First-principles data

When MnPbTeO6 (space group P312) is calculated with r2SCAN (remark: not the ground state), the ΔEf is -1.52 eV per atom.